First-principles data

At the RPBE//r2SCAN+rVV10 level, the reaction HfCl4 → HfCl3* + Cl* on bare Pt(111) (1.07 nm² cell) (remark: not checked against measurements; its electronic state is in doubt) shows an energy of the adsorbed products relative to the separated reactants of 0.31 eV. At the RPBE//rev-vdW-DF2 level, the Langmuir–Hinshelwood step acac(ad) + O(ad) → CH3C(O)CHC(CH2)O(ad) + OH(ad) on Ru(10-11) (acac: acetylacetonate) (remark: not checked against measurements) shows an energy change of the surface reaction, each species adsorbed on its own of 0.08 eV. According to optB88-vdW//r2SCAN+rVV10, the reaction [C4H9S]* + Ru(tmm)(CO)3 → [C4H9S]Ru(tmm)(CO)2* + CO (Ru(tmm)(CO)3 = tricarbonyl(trimethylenemethane)ruthenium) at a full inhibitor layer of butanethiol (bound by BuSH + OH* → C4H9S* + H2O; 2.7 per nm²), less one molecule per cell, on a-TiO2 (4.1 OH/nm²) (in-plane cell area 1.46 nm²) (remark: not checked against measurements; one patch of a glass that a learned potential made) has an energy of the adsorbed products relative to the separated reactants of -0.13 eV and a ΔEr for non-interacting reactants going to non-interacting products of 0.11 eV. At the RPBE//r2SCAN+rVV10 level, the reaction O-H* + O-SiMe2(NMe2)* → (O)2SiMe2* + HNMe2 (later ligand exchange; following O-H* + SiMe2(NMe2)2 → O-SiMe2(NMe2)* + HNMe2; the grafted Si is bonded to one O of the surface) on a-SiO2 with 4.1 OH/nm² (in-plane supercell area 1.45 nm²) (remark: not checked against measurements; one patch of a glass that a learned potential made) shows a reaction energy to the separated products of -0.32 eV, an energy change of reaction up to the adsorbed products of -0.27 eV and an E_des (product) of -0.05 eV. According to optB88-vdW//rev-vdW-DF2, the elementary step CH3OH* + * → CH3* + OH* on Al-terminated Al3Ta(110) (remark: not checked against measurements) has an energy change of the surface reaction, each species adsorbed on its own of -1.67 eV. According to r2SCAN+rVV10//rev-vdW-DF2, the reaction Co(iPr-amd)* + H* → Co* + HiPr-amd* on Co/Si-terminated CoSi(100) (HiPr-amd: N,N'-diisopropylacetamidine, iPr-amd: N,N'-diisopropylacetamidinate) (remark: this method puts whole depositions too far uphill; the energy of spin polarization is rev-vdW-DF2's; the slab's lower magnetic state isn't used) has an energy change of the surface reaction, each species adsorbed on its own of 0.79 eV. According to rev-vdW-DF2, the surface reaction Al(CH3CH(CH2)CH3)2Cl(ads) → Al(CH3CH(CH2)CH3)2(ads) + Cl(ads) on θ-CuAl2(001) with Al termination (remark: this method puts whole depositions too far uphill) has an energy change of the surface reaction, each species adsorbed on its own of 0.28 eV. According to RPBE//rev-vdW-DF2, the reaction COOH* → CO* + OH* on Mo/Si-terminated tetragonal MoSi2(110) (remark: not checked against measurements) has an energy change of the surface reaction, each species adsorbed on its own of -1.25 eV. At the r2SCAN+rVV10 level, the reaction O-H* + butanal → O-(butanal·H)* on TiN(111) terminated by a full O overlayer where the next N plane would sit, with one H per three O (in-plane cell area 0.93 nm²) (remark: not checked against measurements) shows an adsorbed-product state energy with respect to the isolated reactants (with annealing of the surface) of -0.89 eV. At the r2SCAN+rVV10//rev-vdW-DF2 level, the elementary step SiF* → F* + Si* on the Si-terminated TaSi2(10-12) slab (remark: not checked against measurements) shows an energy change of the surface reaction, each species adsorbed on its own of 0.31 eV. At the RPBE//rev-vdW-DF2 level, CHOH* decomposition to HCO* + H* over Mo/N-terminated β-Mo2N(001) (remark: not checked against measurements; the program warned about an electronic state) shows an energy change of the surface reaction, each species adsorbed on its own of -0.95 eV. At the optB88-vdW//rev-vdW-DF2 level, CH2CC* + O* → CHCC* + OH* on Mo(321) (remark: not checked against measurements) shows an energy change of the surface reaction, each species adsorbed on its own of 0.24 eV. According to optB88-vdW//rev-vdW-DF2, the reaction Si(CH3)3(OC(CF3)(CHC(CF3)(O)))* → Si(CH3)2(OC(CF3)(CHC(CF3)(O)))* + CH3* on Ir(111) (remark: not checked against measurements) has an energy change of the surface reaction, each species adsorbed on its own of -0.73 eV. According to RPBE//rev-vdW-DF2, CH3F(ads) → CH3(ads) + F(ads) on RhAl(110) with mixed Al/Rh termination (remark: not checked against measurements) has an energy change of the surface reaction, each species adsorbed on its own of -0.93 eV. According to RPBE//r2SCAN+rVV10, the etch step *CoCl + *Cl → CoCl2(g) (the Co is an adatom, and takes Cl from the terrace) on Co(0001) at a terrace loading of 7.1 Cl/nm² (0.84 nm² slab cell) (remark: not checked against measurements; the product is barely a minimum) has a ΔE to the adsorbed final state, prior to desorption of 0.10 eV. At the rev-vdW-DF2 level, the reaction Hf(HN(CH3)2)(NH2)* → Hf(NH2)* + HN(CH3)2* on Hf/N-terminated HfN(100) (remark: this method puts whole depositions too far uphill; the program warned about an electronic state) shows an energy change of the surface reaction, each species adsorbed on its own of 0.11 eV. At the RPBE//rev-vdW-DF2 level, CHCHCHCO* dissociation into CHCHCH* and CO* on Rh(211) (remark: not checked against measurements) shows an energy change of the surface reaction, each species adsorbed on its own of -0.99 eV. According to PBE0-D3(BJ) on r2SCAN+rVV10 geometries, the reaction Hf-O + HF → Hf-F + H-O of one molecule with one Hf-O bond in a-Hf2Si2O5N2 (for one typical 2.23 Å bond joining the target Hf (neighbors: 3 O, 2 N) to the leaving O (neighbors: 1 Si, 2 Hf, angles to this bond 117° and 129°)) (remark: the same calculation in r2SCAN+rVV10 missed its lab check on reaction energies; a learned potential made the glass; other bonds change too; the search is unsure in glasses with a metal; the molecule falls apart with no barrier) has an energy change on reaction, starting from the free gas and the gas-free glass (negative when favoured) of 0.09 eV. At the rev-vdW-DF2 level, the SiH3SiH2SiH2* fragmentation step giving SiH3SiH2* + SiH2* on a NiSi(111) slab with an Ni/Si mixed termination (remark: not checked against measurements) shows an energy change of the surface reaction, each species adsorbed on its own of -0.64 eV. According to r2SCAN+rVV10, the etch step (*Si)2SiF2 → the surface without it + SiF2(g) (SiF2 leaving; once the site has reacted with 1 HF) on Si(111), with one H on each top Si atom (1.15 nm² cell) (remark: this method missed its lab check on desorption) has a reaction energy to the separated products of 3.26 eV. According to rev-vdW-DF2, cyclo[C(CH2CH3)CH2CH2CH2CH2]* ⟶ cyclo[C(CH2CH3)CH2CH2CH2CH]* + H* on RuAl(100) with Al termination (remark: not checked against measurements) has an energy change of the surface reaction, each species adsorbed on its own of 0.19 eV. At the RPBE//rev-vdW-DF2 level, SiClCH2CHCH2* ⟶ SiCH2CHCH2* + Cl* at the Si-terminated (011) facet of RhSi (MnP structure type, lattice constants b < a < c) (remark: not checked against measurements) shows an energy change of the surface reaction, each species adsorbed on its own of -0.53 eV. According to r2SCAN+rVV10, the reaction H* + H* → H2(g) (recombinative desorption) at an adatom and the nearest rest atom (Si-H and Ge-H) on otherwise clean adatom-terminated Si(111)(2×2) (in-plane supercell area 1.54 nm²) (remark: not checked against measurements) has a reaction energy to the separated products of 1.24 eV, an energy change of reaction up to the adsorbed products of 1.18 eV and an E_des (product) of 0.06 eV. At the HSE06-D3(BJ)//r2SCAN+rVV10 level, the reaction [C6H6N]* + Mo(cht)(CO)3 → [C6H6N]Mo(cht)(CO)2* + CO (Mo(cht)(CO)3 = tricarbonyl(cycloheptatriene)molybdenum) at a full inhibitor layer of aniline (bound by aniline + OH* → C6H6N* + H2O; 4.5 per nm²), less one molecule per cell, on amorphous Al2O3 with 7.2 OH per nm² (1.11 nm² cell) (remark: not checked against measurements; one patch of a glass that a learned potential made; the slab has a lower form) shows a ΔEr for non-interacting reactants going to non-interacting products of 1.07 eV.